## monoclinic HfO2 in P21/c, S on O's site, on the 4e site with 3 Hf + 1 O neighbours at a mean 2.19 Å
r2SCAN with HSE06 band edges results
remark: the host's gap may be too narrow; the carriers probably lie mostly on the host's atoms
(2+/0) level relative to the valence band maximum: 1.93 eV
(2+/0) level's depth below the conduction band minimum: 3.76 eV

## HfSiO<sub>4</sub> in No. 141, Ge<sub>Si</sub>
DD-RSH-CAM results
(0/2-) level relative to the valence band maximum: 7.43 eV
(0/2-) level's depth below the conduction band minimum: 1.44 eV